{"compound": "Rb2PtF4Cl2", "space_group": "I4/mmm, #139", "method": "DFT (r2SCAN)", "mean atomic volume [Å³ per atom]": 20.6}
{"compound": "rock-salt calcium oxide", "system": "-0.8% uniaxial strain along [110]", "method": "rigid-ion Morse (force field)", "E(ε) − E(0) [meV per atom]": 0.383, "uniaxial stress σ (positive in tension) [GPa]": -1.125}
{"compound": "Mg3Zn2", "space_group": "P-3m1, #164", "method": "DFT-PBEsol", "incompressibility [GPa]": 49}
{"compound": "PH2F3", "space_group": "Cmcm, #63", "system": "at 1.5 GPa", "method": "PBEsol+D3", "mean atomic volume [Å³ per atom]": 9.7}